{"compound": "monoclinic ZrO2", "space_group": "P21/c, no. 14", "system": "Cl–N defect pair (Cl_O–N_O), charge -1, spin 1/2, on the O site with 4 Zr at a mean 2.21 Å and the O site with 3 Zr at a mean 2.09 Å, about C1 symmetry, nucleus: Zr with 7 O at 2.04 to 2.31 Å, 3.27 Å from the atom with the most spin", "method": "PBEsol on HSE06 geometries", "remark": "hardly checked against measurements for such a metal; much of the isotropic part may be the PAW potential's error; the isotropic part is numerically unsure by about 3 MHz; the orbital term is left out, and may be large; the isotropic part lacks core polarization", "⁹¹Zr Fermi contact term A_iso [MHz]": 4.08}
{"compound": "ordered Hf0.5Zr0.5O2", "space_group": "Pc, no. 7", "system": "W–vacancy defect pair (W_Hf–V_O), polar orthorhombic phase, Hf and Zr in alternate (001) planes, charge 0, spin 1, on the O site with 2 Hf and 2 Zr at a mean 2.19 Å, about C1 symmetry, nucleus: Zr with 7 O at 2.04 to 2.29 Å, 3.46 Å from the atom with the most spin", "method": "PBEsol on HSE06 geometries", "remark": "hardly checked against measurements for such a metal; the isotropic part is numerically unsure by about 3 MHz; the isotropic part lacks core polarization", "⁹¹Zr Fermi contact term A_iso [MHz]": -6.13}
{"compound": "α-quartz SiO2", "space_group": "P3221, no. 154", "system": "C–Zr defect pair (C_Si–Zr_Si), charge +1, spin 1/2, about C1 symmetry, nucleus: Zr with 4 O at 1.90 to 2.07 Å, part of the defect, 2.98 Å from the atom with the most spin", "method": "DD-PBE0 on HSE06 geometries", "remark": "the isotropic part is numerically unsure by about 3 MHz; the isotropic part lacks core polarization", "⁹¹Zr Fermi contact term A_iso [MHz]": 0.65}
{"compound": "2H-AlN", "system": "Zr–vacancy defect pair (Zr_Al–V_N), charge 0, spin 1, about Cs symmetry, nucleus: Zr with 4 N at 2.10 to 2.86 Å, part of the defect and with the most spin", "method": "r²SCAN on HSE06 geometries", "remark": "hardly checked against measurements for such a metal; much of the isotropic part may be the PAW potential's error; the isotropic part is numerically unsure by about 3 MHz; the orbital term is left out, and may be large; the isotropic part lacks core polarization; in a test radical the isotropic part was over 25% off the all-electron value", "⁹¹Zr Fermi contact term A_iso [MHz]": -17.3}